Ta_Ti at the (011) twin boundary in C54 TiSi2 (substituting on the most compressed Ti site, one solute atom per 1.13 nm², with a the shortest axis and c the longest) was studied in r2SCAN meta-GGA (remark: not checked against measurements), where its energy of the segregated solute minus that of the solute on a substitutional site in bulk TiSi2 equals 0.07 eV.